{"compound": "non-crystalline HfO2 with 6.7 surface OH groups per square nanometer", "system": "dicarbonyl(cyclopentadienyl)cobalt adsorbed, 1.19 nm² cell, gas at 10 Pa", "method": "transition-state theory on r2SCAN+rVV10", "remark": "not checked against measurements; one patch of a glass that a learned potential made", "log10 of the equilibrium site occupancy (fraction of sites) by the intact molecule at 250 °C, neglecting reactions": -5.0}